Computed values

[r²SCAN] MoSeTe, bismuth atom occupying a tellurium lattice site in a sheet, substituted fraction x = 1/12: net spin magnetisation per cell = 1 Bohr magnetons, largest atomic spin magnetic moment = 0.279 Bohr magnetons
[r²SCAN] vanadium niobium oxide VNbO₄ (space group P4̄2₁m, #113), (100) face, slab thickness = 9.4 Å: surface energy = 1.12 J m⁻²
[MACE-MPA-0 (machine-learned potential)] AgCu₂InO₈P₂ (space group C2/m, #12): V/N = 13.0 A^3/atom
[SevenNet-l3i5 (machine-learned potential)] CHf₆N₇Zr₂ (space group Pmmm, #47), boron atom occupying a nitrogen lattice site (site 5 of 5), substituted fraction x = 1/14: substitution energy = 1.74 eV
[r2SCAN+SOC] (112̄0) GeHgS surface (space group P3m1, #156), slab thickness = 5.3 Å: VBM depth below vacuum = 5.56 eV
[HISS] tantalum gallium carbide Ta₃GaC₂ (space group P6₃/mmc, #194), neutral vacancy on the gallium sublattice, supercell size: 48 atoms: D(E) averaged from about 0.4 eV below to about 0.4 eV above EF = 0.244 states/eV per atom
[r²SCAN] ordered Hf₀.₅Ti₀.₅N (space group P3̄m1, #164), tantalum atom occupying a hafnium lattice site (site 2 of 2), doped with 16.7% tantalum: cell parameter a = 3.096 Å, unit-cell parameter c = 15.14 Å, average distance from the impurity site to the 6 nearest atoms = 2.224 Å, volumetric strain based on volume per atom = -0.674 %
[r²SCAN] barium molybdenum telluride BaMo₃Te₃ (space group P6₃/m, #176): V/N = 26.5 A^3/atom